La3Pd2Sn4 (C2/m) was studied in HSE, where its density of states within about 0.4 eV of the Fermi level equals 0.427 states/eV per atom. monoclinic Zn<sub>4</sub>Cr<sub>3</sub>Hf<sub>5</sub>N<sub>4</sub> (Cm) was studied in GGA-PBEsol, where its density of states within about 0.4 eV of the Fermi level equals 0.589 states/eV per atom, its spin polarisation near the Fermi level equals 10.62 % and its largest spin moment on one atom equals 1.182 μB. A neutral Sn vacancy (site 1 of 6) in Sn6GeSi3 (R3m) (30-atom cell) was studied in HSE (remark: doubtful: a label or description may not fit the structure that was computed), where its density of states within about 0.4 eV of the Fermi level equals 0.225 states/eV per atom. monoclinic Y<sub>6</sub>GeTe<sub>3</sub>Se<sub>2</sub> (C2/m) was studied in HSE, where its density of states within about 0.4 eV of the Fermi level equals 0.337 states/eV per atom. Within HISS, the point defect H<sub>i</sub><sup>0</sup> in tetragonal Cr<sub>3</sub>B<sub>2</sub> (P4/mbm) (30-atom supercell) is found to have a density of states within about 0.4 eV of the Fermi level of 0.404 states/eV per atom. Within HSE, the point defect N<sub>S</sub> in monoclinic CuY<sub>6</sub>Se<sub>3</sub>S<sub>2</sub> (C2/m) (1 of 8 replaced) is found to have a density of states within about 0.4 eV of the Fermi level of 0.332 states/eV per atom. Within TASK, BaMgIn3 (I4mm) is found to have a density of states within about 0.4 eV of the Fermi level of 0.268 states/eV per atom. The point defect Ni<sub>Pt</sub> (14-fold site) in rhombohedral Pt<sub>3</sub>Mg<sub>4</sub> (R-3m) (1 of 12 replaced) was studied in r²SCAN, where its density of states within about 0.4 eV of the Fermi level equals 0.323 states/eV per atom. Zr substituting for Ti in TiNbCo5Al (P4/mmm) (1 in 4) was studied in GGA-PBEsol, where its density of states within about 0.4 eV of the Fermi level equals 0.634 states/eV per atom, its spin polarisation near the Fermi level equals -20.05 %, its net spin moment of the cell equals 3.005 μB and its largest spin moment on one atom equals 0.494 μB. Within DFT-LDA, the point defect V<sub>Se</sub><sup>0</sup> (site 1 of 5) in trigonal Ti<sub>4</sub>HfSe<sub>5</sub>Te<sub>5</sub> (P3m1) (45-atom supercell) is found to have a density of states within about 0.4 eV of the Fermi level of 0.557 states/eV per atom. Within GGA-PBEsol, Ag substituting for Au (14-fold site) in Ca4Au3Sb (I4/mmm) (1 in 12) is found to have a density of states within about 0.4 eV of the Fermi level of 0.461 states/eV per atom. Within GGA-PBEsol, monoclinic Al<sub>2</sub>Ag<sub>5</sub>Au<sub>5</sub> (C2/m) is found to have a density of states within about 0.4 eV of the Fermi level of 0.284 states/eV per atom. Within r²SCAN, the point defect Zn<sub>i</sub><sup>0</sup> in trigonal Sn<sub>3</sub>Zn<sub>6</sub>Ba<sub>2</sub> (P31m) (33-atom supercell) is found to have a density of states within about 0.4 eV of the Fermi level of 0.217 states/eV per atom. The point defect Zr<sub>Al</sub><sup>0</sup> in hexagonal AlZr<sub>5</sub>Sb<sub>3</sub> (P6<sub>3</sub>/mcm) (36-atom supercell) was studied in r²SCAN-L, where its density of states within about 0.4 eV of the Fermi level equals 0.558 states/eV per atom. The point defect Ti<sub>Ni</sub> in L12 SnNi<sub>3</sub> (Pm-3m) (1 of 24 replaced) was studied in HSEsol, where its density of states within about 0.4 eV of the Fermi level equals 0.360 states/eV per atom. trigonal ordered Ta<sub>0.5</sub>Nb<sub>0.5</sub>N (P-3m1) was studied in rSCAN, where its density of states within about 0.4 eV of the Fermi level equals 0.273 states/eV per atom. Within TASK, the point defect Mg<sub>La</sub><sup>0</sup> (site 3 of 3) in monoclinic La<sub>5</sub>Mg<sub>6</sub>Sr (C2/m) (24-atom supercell) is found to have a density of states within about 0.4 eV of the Fermi level of 0.896 states/eV per atom. The point defect V<sub>Ta</sub><sup>0</sup> in orthorhombic Ta<sub>2</sub>HfC<sub>2</sub> (Immm) (35-atom supercell) was studied in TASK, where its density of states within about 0.4 eV of the Fermi level equals 0.302 states/eV per atom. A neutral H interstitial in Be12Au (I4/mmm) (52-atom cell) was studied in r²SCAN+SOC, where its density of states within about 0.4 eV of the Fermi level equals 0.211 states/eV per atom. A neutral Nb vacancy (5-fold site) in BaNb5O8 (P4/m) (28-atom cell) was studied in GGA-PBEsol, where its density of states within about 0.4 eV of the Fermi level equals 0.256 states/eV per atom. Within SCAN, the point defect Si<sub>C</sub><sup>0</sup> (next to 3 Si and 1 Sn) in trigonal SnSi<sub>4</sub>C<sub>3</sub>Ge<sub>2</sub> (P3m1) (30-atom supercell) is found to have a density of states within about 0.4 eV of the Fermi level of 0.138 states/eV per atom. The point defect As<sub>Ge</sub> in tetragonal Al<sub>2</sub>AuBaGe (I4mm) (1 of 5 replaced) was studied in r²SCAN+SOC, where its density of states within about 0.4 eV of the Fermi level equals 0.297 states/eV per atom. The point defect V<sub>Nb</sub><sup>0</sup> (site 3 of 3) in hexagonal AlNb<sub>6</sub>HfC<sub>4</sub> (P-6m2) (48-atom supercell) was studied in GGA-PBEsol, where its density of states within about 0.4 eV of the Fermi level equals 0.497 states/eV per atom. hexagonal Sc<sub>7</sub>P<sub>3</sub> (P6<sub>3</sub>mc) was studied in HSE12s, where its density of states within about 0.4 eV of the Fermi level equals 0.635 states/eV per atom.